Simulation summary

According to HSE06 with spin-orbit coupling, CdIn2GeN4 (space group I-42m) has a relative weight of the Rashba component in the HSE06 conduction-band-edge spin texture of 0.00 %, a valley splitting energy at the top of the valence band with the HSE06 hybrid functional of 0.000 meV and a direct–fundamental bandgap difference ΔE$_{g}$ in HSE06 with SOC of 0.00 eV.
Experimentally, BW (Cmcm) has a density of 16 g/cm³ (β). Experimentally, BW (tetragonal, I41/amd) has a cohesive energy of 7.73 eV per atom (atomization energy from thermochemical data at 298 K). At the r2SCAN meta-GGA level, beta-BW (space group Cmcm) shows a mass per unit volume of 15.62 g/cm3, a signed distance to the hull of all other phases (positive above) of 15 meV atom⁻¹, a crystal binding energy relative to isolated atoms of 7.44 eV atom⁻¹ and a DOS at the Fermi level of 0.38 per eV per atom.